Simulation summary

Hf2CoNi (Fm-3m)
functional: DFT-r2SCAN
wavelength of the reflectance dip: 410 nm
R_min at the reflectivity dip: 40 %

HfTiC (C2/m)
functional: DFT-r2SCAN
wavelength of the reflectance dip: 390 nm
R_min at the reflectivity dip: 35 %

Sr3Ir2Ge4 (C2/m)
functional: DFT-r2SCAN
wavelength of the reflectance dip: 420 nm
R_min at the reflectivity dip: 37 %